DFT results

We ran PBEsol on orthorhombic Ni7Cu5 (Pmm2, no. 25) and found that its formation energy per atom is 0.0 eV/atom.

We ran HSE06 on a mercury dopant on a zinc site (Hg_{Zn}) in trigonal CaMgZn2Al2 (P-3m1, no. 164) (1 in 12) and found that its DOS near E_F (about ±0.4 eV) is 0.318 states/eV per atom.

We ran TASK on the (11-20) rhombohedral NaLuSe2 surface (R-3m, no. 166) (10.0 Å film) and found that its electron affinity (EA) is 2.0 eV.

We ran PET-OMat-S+D3(BJ) (machine-learned potential) on an aluminum dopant on a zinc site (Al_{Zn}) in melilite-type Ca2ZnSi2O7 (1 in 4) and found that its substitutional energy is -3.1 eV.

We ran PBEsol on an aluminum dopant on a germanium site (Al_{Ge}) (site 1 of 2) in trigonal Ti2Ge (P31m, no. 157) (1 in 9) and found that its substitutional energy is 1.8 eV.

When tetragonal Ti6Ni3AgAl2 (I4mm, no. 107) is calculated with PBEsol, the formation energy per atom is -0.3 eV/atom.

When the (100) tetragonal SrPdMnGe2 surface (I-4m2, no. 119) (8.5 Å film) is calculated with HSE06 (remark: doubtful: it includes the strain energy of another functional's geometry), the surface energy per unit area is 1.1 J/m^2.

When the (110) orthorhombic TlPS3 surface (Immm, no. 71) (5.1 Å film) is calculated with HISS, the computed minimum direct band gap is 3.524 eV.